Computed values

gas-phase DEA reaction HfCl₂ + e⁻ → HfCl + Cl⁻ by PBE0-D3(BJ)//ωB97X-D3(BJ) (remark: not checked against measurements) -> thermochemical threshold energy at 0 K 1.73 eV